TaPd2 (No. 71) by r²SCAN => density of states within about 0.2 eV of the Fermi level 0.557 states/eV per atom, mean Fermi velocity 5.415 10⁵ m/s, shear modulus (Hill average) 78.56 GPa, Young's modulus (Hill average) 211.0 GPa, Poisson's ratio (Hill average) 0.343, longitudinal speed of sound in a polycrystal 4.840 km/s
ordered In0.8Ga0.2As0.2Sb0.8 (No. 44) by r²SCAN => energy of formation -0.2 eV/atom
ordered Hg0.375Zn0.625S0.75Se0.25 (No. 156), -0.8% biaxial strain in the (0001) plane by Stillinger-Weber (force field) => energy relative to the unstrained cell 1.039 meV/atom, mean in-plane stress, positive in tension -0.920 GPa
CaGeCl4 (No. 12) by HSE => computed band gap 3.9 eV